Computed values

K2Li4Te3 (I4/mmm, No. 139) by r²SCAN -> signed distance to the hull of all other phases (positive above) 6 meV atom⁻¹
Co3PtN (Pm-3m) by r²SCAN -> signed distance to the hull of all other phases (positive above) 58 meV atom⁻¹, density of states at the Fermi level 0.86 per eV per atom
KAuTe (Pmma, No. 51) by rev-vdW-DF2 -> signed distance to the hull of all other phases (positive above) 31 meV atom⁻¹
Ni3Pd4H2 (I-4m2, No. 119) by r²SCAN -> signed distance to the hull of all other phases (positive above) 57 meV atom⁻¹
CsRbK4P2 (R-3m) by r2SCAN+rVV10 -> signed distance to the hull of all other phases (positive above) 0 meV atom⁻¹
Y3MnNi8 (R-3m) by r²SCAN -> signed distance to the hull of all other phases (positive above) 44 meV atom⁻¹, density of states at the Fermi level 0.84 per eV per atom
Ca2IrSi2 (Immm, No. 71) by r²SCAN -> signed distance to the hull of all other phases (positive above) 13 meV atom⁻¹, density of states at the Fermi level 0.46 per eV per atom
Mn2Co3NiGe2 (I-42d, No. 122) by r²SCAN -> signed distance to the hull of all other phases (positive above) -19 meV atom⁻¹, density of states at the Fermi level 0.20 per eV per atom
Hg3CdSb4 (Pc, No. 7) by r²SCAN -> signed distance to the hull of all other phases (positive above) 23 meV atom⁻¹, density of states at the Fermi level 0.02 per eV per atom
Cu2SnBr6 (C2/m, No. 12) by r2SCAN+rVV10 -> signed distance to the hull of all other phases (positive above) 36 meV atom⁻¹
Mn2MoO5 (I4_1/amd, No. 141) by r2SCAN+U -> signed distance to the hull of all other phases (positive above) 107 meV atom⁻¹
(H3O)H3SCl2 (Pm, No. 6) by r2SCAN+D4 -> signed distance to the hull of all other phases (positive above) 13 meV atom⁻¹
(SOCl2)(PO2Cl3) (P1, No. 1) by r2SCAN+D4 -> signed distance to the hull of all other phases (positive above) 152 meV atom⁻¹
KLiSi2O5 (P2_1, No. 4) by r²SCAN -> signed distance to the hull of all other phases (positive above) 14 meV atom⁻¹
CsSi (C2/c, No. 15) by r2SCAN+rVV10 -> signed distance to the hull of all other phases (positive above) 10 meV atom⁻¹
Ta2VRu3 (P2/m, No. 10) by PBE -> signed distance to the hull of all other phases (positive above) 18 meV atom⁻¹
Ca3MnO4 (Cmc2_1, No. 36) by r2SCAN+rVV10 -> signed distance to the hull of all other phases (positive above) 29 meV atom⁻¹
Ag3BiS3 (P-1, No. 2) by r2SCAN+D4 -> signed distance to the hull of all other phases (positive above) 4 meV atom⁻¹
NaBaAs (Pnma) by r2SCAN+rVV10 -> signed distance to the hull of all other phases (positive above) 6 meV atom⁻¹
BiSbTeS2 (P2_1/c, No. 14) by r2SCAN+D4 -> signed distance to the hull of all other phases (positive above) 50 meV atom⁻¹
Sr5La2V2O11 (I4/mmm) by r2SCAN+U -> signed distance to the hull of all other phases (positive above) 44 meV atom⁻¹
BaNiFeF7 (Imma) by PBE -> signed distance to the hull of all other phases (positive above) 12 meV atom⁻¹
TmScTeS2 (Pmmn, No. 59) by r²SCAN -> signed distance to the hull of all other phases (positive above) 18 meV atom⁻¹
CrNpO6 (P4_2/m, No. 84) by r2SCAN+U -> signed distance to the hull of all other phases (positive above) 13 meV atom⁻¹
SrCaSi (Pnma, No. 62) by r2SCAN+rVV10 -> signed distance to the hull of all other phases (positive above) -19 meV atom⁻¹
ThMn2C (P4/nmm) by r2SCAN+rVV10 -> signed distance to the hull of all other phases (positive above) 77 meV atom⁻¹, density of states at the Fermi level 0.43 per eV per atom
RbV2HTe2 (P4/mmm, No. 123) by r2SCAN+rVV10 -> signed distance to the hull of all other phases (positive above) -62 meV atom⁻¹
HoPt2Ge2 (P4/nmm, No. 129) by PBE -> signed distance to the hull of all other phases (positive above) 25 meV atom⁻¹
U5P2S3 (R-3m, No. 166) by r²SCAN -> signed distance to the hull of all other phases (positive above) 14 meV atom⁻¹, cohesive energy 5.90 eV atom⁻¹, density of states at the Fermi level 0.76 per eV per atom
Mn3Ni4Al (Im-3m, No. 229) by r²SCAN -> signed distance to the hull of all other phases (positive above) 26 meV atom⁻¹, density of states at the Fermi level 0.56 per eV per atom
Fe3O4 (I4_1/amd, No. 141) by r2SCAN+U -> signed distance to the hull of all other phases (positive above) 15 meV atom⁻¹
Mn2SnSe3S (Amm2, No. 38) by r²SCAN -> signed distance to the hull of all other phases (positive above) 38 meV atom⁻¹